## C7NClF4 [Pca21]
r²SCAN+rVV10 results
splitting of the top two valence bands: 0.00 eV